Ga7PAs5Sb in P1, No. 1, substitutional silicon impurity at the gallium site (site 3 of 7), substitution level 1/14 by DFT-r2SCAN (remark: doubtful) => ΔE_sub 1.53 eV
cubic perovskite MoBaO3, substitutional silicon impurity at the molybdenum site, substitution level 1/8 by DFT-HSE06 (remark: doubtful) => ΔE_sub -0.96 eV
EuI2 in P21/c, Te substituting for I (4-fold site), 1 in 16 by DFT-r2SCAN => ΔE_sub 1.07 eV
InY3N2 in P6_3/mmc, No. 194, substitutional bismuth impurity at the yttrium site (3-fold site), substitution level 1/18 by AM05 (remark: doubtful: it includes the strain energy of another functional's geometry) => ΔE_sub 2.48 eV
Nb2MoSi2 in P4/mbm, W substituting for Mo, 1 in 6 by DFT-PBEsol => ΔE_sub 0.27 eV
Fe3Si in Fm-3m, Mo substituting for Fe (next to 8 Fe), 1 in 24 by DFT-PBEsol => ΔE_sub 0.30 eV
Bi2SnPd6 in Cm, No. 8, substitutional antimony impurity at the tin site, substitution level 1/4 by DFT-PBEsol (remark: doubtful) => ΔE_sub 0.44 eV
Pb6S4SeTe in Cm, No. 8, substitutional phosphorus impurity at the sulfur site (site 4 of 4), substitution level 1/12 by r2SCAN+rVV10 => ΔE_sub 2.32 eV